Calculated properties

* BiS₂ (C2/m): HSE06+D3 mean distance from the Bi site to its 5 nearest neighbours 2.761 Å